{"compound": "CPRu₂Sm", "space_group": "Cmcm", "method": "r²SCAN", "density of states at the Fermi level [per eV per atom]": 0.30}
{"compound": "LaPRh", "space_group": "P2₁3", "method": "r²SCAN", "density of states at the Fermi level [per eV per atom]": 0.41}
{"compound": "FeNi₃Pt₁₂", "space_group": "P4/mmm", "method": "r²SCAN", "magnetisation μ0M [T]": 0.48, "spin polarization P at the Fermi energy [%]": -29}
{"compound": "BaAg2ZnIn", "space_group": "Imm2", "method": "r²SCAN", "ħω_p [eV]": 4.81, "rms band velocity at the Fermi level [×10⁵ m/s]": 6.92, "product of resistivity and mean free path [×10⁻¹⁶ Ω m²]": 15.8, "ωp,min [eV]": 3.70, "largest principal plasma frequency [eV]": 5.53, "best-axis ρλ [×10⁻¹⁶ Ω m²]": 12.1}
{"compound": "GeIrSe", "space_group": "P2₁", "method": "r²SCAN", "n(Ge 4s) per atom summed over filled states": 1.5, "DOS-weighted average of E − E_VBM over occupied Ge 4s states [eV]": -8.21, "n(Ge 4p) per atom summed over filled states": 2.5, "DOS-weighted average of E − E_VBM over occupied Ge 4p states [eV]": -3.19, "n(Ir 5d) per atom summed over filled states": 7.9, "DOS-weighted average of E − E_VBM over occupied Ir 5d states [eV]": -2.89}
{"compound": "CuIrRhSi", "space_group": "F-43m", "method": "r²SCAN", "density of states at the Fermi level [per eV per atom]": 0.30}
{"compound": "CCuNb₂ MAX phase", "method": "r²SCAN", "ε″ (interband, 3 eV)": 19, "ε″ (interband, 5 eV)": 8.9}
{"compound": "PTe₂Y₄Zn", "space_group": "P2/m", "method": "r²SCAN+rVV10", "average QTAIM charge of Y [e]": 1.68, "average QTAIM charge of Zn [e]": -1.83, "average QTAIM charge of P [e]": -2.03, "average QTAIM charge of Te [e]": -1.44}
{"compound": "O₉ScSr₃V₂", "space_group": "P-3m1", "method": "r²SCAN+U", "magnitude of the V quadrupole coupling constant [MHz]": 2.13, "position of the highest-frequency peak in the vanadium NQR spectrum [MHz]": 0.454}
{"compound": "Cs₃I₉Li₂Sn", "space_group": "P-3m1", "system": "119Sn Mössbauer spectrum", "method": "r²SCAN+rVV10", "Sn isomer shift δ (vs. CaSnO₃ or SnO₂) [mm/s]": 1.52, "Mössbauer quadrupole splitting of tin [mm/s]": -0.02, "EFG tensor eigenvalue Vzz for Sn [×10²¹ V/m²]": 0.24, "asymmetry parameter of the electric field gradient at Sn": 0.00}
{"compound": "CoGaNiSc", "space_group": "F-43m", "method": "r²SCAN", "remark": "metallic, and in good metals electrons carry most of the heat", "ratio of bulk modulus to shear modulus": 1.79, "longitudinal wave velocity [km s⁻¹]": 5.78, "vt [km s⁻¹]": 3.27, "mean sound velocity vm [km s⁻¹]": 3.64, "ΘD [K]": 455, "κ_min [W m-1 K-1]": 1.2}
{"compound": "FeNaO₈Tc₂", "space_group": "C2/m", "method": "r²SCAN+U", "distance between the nearest technetium and oxygen atoms [Å]": 1.71, "distance between the nearest iron and oxygen atoms [Å]": 2.04, "distance between the nearest sodium and oxygen atoms [Å]": 2.42}
{"compound": "La₃N₄Nb₂P₂", "space_group": "I4/mmm", "method": "r²SCAN", "distance between the nearest niobium and nitrogen atoms [Å]": 2.09, "distance between the nearest niobium and phosphorus atoms [Å]": 2.42, "distance between the nearest lanthanum and nitrogen atoms [Å]": 2.68}
{"compound": "BaGaGeH", "space_group": "P3m1", "method": "r²SCAN", "effective mass of electrons in the (001) plane [m_0]": 0.037, "electron mass parallel to the c-axis [m_0]": 0.40}
{"compound": "TaVIr2", "space_group": "P4/mmm", "method": "r²SCAN", "density of states at the Fermi level [per eV per atom]": 0.59}
{"compound": "GaRh₂", "space_group": "P6₃/mmc", "method": "r²SCAN", "unscreened free-carrier plasma energy ħω_p [eV]": 5.01, "lowest unscreened intraband plasma energy over electric-field directions [eV]": 4.02, "lowest bulk plasmon energy [eV]": 16.48, "−ε1/ε2 at 633 nm": 0.05, "solar absorptance at zero transmittance [%]": 35, "luminous transmittance of a 10 nm thick film [%]": 16}
{"compound": "RbFeIrO6", "space_group": "C2", "method": "r²SCAN+U", "me* along a [m_0]": 2.8, "effective mass of electrons along the crystallographic b axis [m_0]": 4.7, "conduction-band effective mass normal to the (001) plane [m_0]": 11}
{"compound": "Gd₆O₁₂Te", "space_group": "R-3", "method": "r²SCAN", "theoretical direct gap Eg^dir [eV]": 3.42, "theoretical band gap in the presence of spin-orbit coupling [eV]": 3.31}
{"compound": "Sc4V2Sn3C3", "space_group": "C2/c", "method": "r²SCAN", "density of states at the Fermi energy including spin-orbit interaction [per eV per atom]": 0.41}
{"compound": "AlPt₆Ti", "space_group": "P4/mmm", "method": "r²SCAN", "unscreened free-carrier plasma energy ħω_p [eV]": 3.43, "lowest bulk plasmon energy [eV]": 21.90, "solar absorptance at zero transmittance [%]": 39, "luminous transmittance of a 10 nm thick film [%]": 10, "width of the hyperbolic region [eV]": 0.00, "avg. Im ε_inter for λ from 800 to 2500 nm": 34}
{"compound": "GeSb2Te4", "space_group": "Pbam", "method": "r²SCAN+rVV10", "volume per atom [Å3/atom]": 33.4}
{"compound": "NpO₈Rb₃Y₃", "space_group": "R-3m", "method": "r²SCAN+U", "m(Np) [Bohr magnetons]": 2.61}
{"compound": "In₅NiRh₄", "space_group": "P4/mmm", "method": "r²SCAN", "E_form [eV per atom]": -0.43}
{"compound": "IrNbTa₂", "space_group": "P4₂/mmc", "method": "r²SCAN", "ε″ (interband, 3 eV)": 19, "ε″ (interband, 5 eV)": 9.7}
{"compound": "C₇H₆AgF₃N₄O₃S", "space_group": "P2₁", "method": "r²SCAN+rVV10", "average QTAIM charge of Ag [e]": 0.62, "average QTAIM charge of C [e]": 0.53, "average QTAIM charge of O [e]": -1.39, "average QTAIM charge of N [e]": -0.81, "average QTAIM charge of H [e]": 0.27, "average QTAIM charge of S [e]": 3.51}
{"compound": "Co₃Ni₄W", "space_group": "I4/mmm", "method": "r²SCAN", "density of states at the Fermi energy including spin-orbit interaction [per eV per atom]": 0.72, "SOC-corrected cohesive energy [eV per atom]": 4.92}
{"compound": "Co₃TaTi₂", "space_group": "Imma", "method": "r²SCAN", "magnitude of the spin contribution to the titanium magnetic moment in the presence of SOC [Bohr magnetons]": 0.18, "magnitude of the spin contribution to the cobalt magnetic moment in the presence of SOC [Bohr magnetons]": 1.49, "spin contribution to the total magnetic moment with SOC [μB per formula unit]": 3.74}
{"compound": "BaBr₁₅Cs₂O₃Ta₆", "space_group": "P-31c", "method": "HSE", "theoretical E_gap [eV]": 0.00}
{"compound": "SeSn", "space_group": "Fmm2", "method": "r²SCAN+rVV10", "(ρλ)_max (worst transport axis) [×10⁻¹⁶ Ω m²]": 349}
{"compound": "InNiTe₂", "space_group": "I-42d", "method": "r²SCAN+rVV10", "density of states at the Fermi energy including spin-orbit interaction [per eV per atom]": 0.55}
{"compound": "CaCu2O4", "space_group": "Pmna", "method": "r²SCAN+SOC", "Eg (r2SCAN+SOC) [eV]": 1.15}
{"compound": "MgO₄ZnZr", "space_group": "Imma", "method": "r²SCAN", "electron effective mass [m_0]": 0.52}